DFT results

r2SCAN meta-GGA predicts that CrLi4S2Br3 (P-3m1) has a volume of 18 Å³ per atom.